Computed values

crystal  case  theory  remark  total net spin on hafnium atoms [electrons]  total net spin on lanthanum atoms [electrons]  total net spin on oxygen atoms [electrons]
monoclinic hafnium oxide  lanthanum dopant on a hafnium site, charge state +1, total spin 1, approximate point group C1  HSE06  a lower, rearranged state exists  -0.07  0.04  2.03